{"compound": "RuAl", "space_group": "Pm-3m", "system": "in shear on (110) along [1-10], other stresses relaxed", "method": "DFT-r2SCAN", "bond length d of the most stretched Ru–Ru pair at a shear strain of 0% [angstrom]": 2.981, "bond length d of the most stretched Ru–Ru pair at a shear strain of 1.4% [angstrom]": 3.002, "bond length d of the most stretched Ru–Ru pair at a shear strain of 3.5% [angstrom]": 3.035, "bond length d of the most stretched Ru–Ru pair at a shear strain of 7% [angstrom]": 3.092, "bond length d of the most stretched Ru–Ru pair at a shear strain of 10.5% [angstrom]": 3.153, "bond length d of the most stretched Ru–Ru pair at a shear strain of 14% [angstrom]": 3.218}
{"compound": "Ru", "space_group": "P63/mmc, no. 194", "system": "under [0001] uniaxial compressive stress", "method": "DFT-r2SCAN", "d(Ru–Ru) of the most stretched bond at a compressive strain of 10% [angstrom]": 2.807, "d(Ru–Ru) of the most stretched bond at a compressive strain of 12% [angstrom]": 2.847, "d(Ru–Ru) of the most stretched bond at a compressive strain of 14% [angstrom]": 2.893, "d(Ru–Ru) of the most stretched bond at a compressive strain of 16% [angstrom]": 2.949, "d(Ru–Ru) of the most stretched bond at a compressive strain of 18% [angstrom]": 3.037}